Computed values

Crystal, Space group, System, Theory, Result, measured
monoclinic nickel vanadium oxide NiVO4, C2/m, -, r2SCAN, minimum distance between any two atoms 1.624 Å, -
monoclinic ordered Sc0.5Ga0.125Al0.375N, Cm, -, rVV10, computed widest DOS gap near the Fermi level E_F 2.576 eV; computed HOMO-LUMO energy gap ΔE_HL 2.576 eV, -
hexagonal ScAuIn intermetallic, P6_3/mmc, -, LDA, average DOS within approximately ±0.2 eV of the Fermi level 0.506 states/eV per atom, -
HfTa2Nb2C5, C2/m, -, HSE06, average DOS within approximately ±0.4 eV of the Fermi level 0.254 states/eV per atom, -
lanthanum platinum rhodium germanide LaPtRhGe2, -, "film with its surfaces parallel to the (100) planes, ~8 Å thick, indexed on the ordered crystal's axes, outermost Pt replaced by Ir", optB88-vdW, workfunction 4.09 eV, -
rhombohedral Co3Ag2Cu2 intermetallic, R3m, "(11-20) surface plane, 6.5 Å thick", PBEsol, workfunction 4.40 eV, -
Na2ZrCl6, R-3, -, r2SCAN+D3(BJ), computed lowest direct band-gap energy E_dir 4.061 eV, -
cubic CoAsTe, P2_13, "sulfur substitutional on arsenic (S_As), sublattice concentration 1/16", HSE06, computed widest DOS gap near the Fermi level E_F 1.004 eV; computed HOMO-LUMO energy gap ΔE_HL 0.000 eV, -
trigonal strontium ruthenium iron oxide SrRuFeO6(11-20) surface, P312, 7.6 Å thick, r2SCAN, net magnetization 0.44 μB per atom, -
hexagonal gadolinium nickel arsenide Gd2Ni12As7, P-6, -, PBEsol, average DOS within approximately ±0.4 eV of the Fermi level 0.618 states/eV per atom; spin polarization ratio near the Fermi energy -7.76 %; maximum local spin moment 6.978 μ_B, -
HfNb2WN4, P-6m2, -, r2SCAN, cell volume per atom 10.7 A^3/atom, -
orthorhombic manganese silicide Mn3Si(100) surface, Pmmn, 4.1 Å thick, HSE06, computed bandgap energy 0.00 eV, "bulk Mn3Si (Fm-3m): band gap = 0 eV (metallic, no gap)"